Simulation summary

When the barium palladium antimonide BaPdSb (#109) is calculated with r²SCAN+rVV10, the ω<sub>p</sub> is 3.15 eV, the rms band velocity at the Fermi level is 4.62 ×10⁵ m/s, the λ × ρ<sub>0</sub> is 23.8 ×10⁻¹⁶ Ω m², the smallest intraband plasma frequency is 2.65 eV, the largest principal plasma frequency is 3.38 eV and the ρλ product along the best axis is 20.5 ×10⁻¹⁶ Ω m².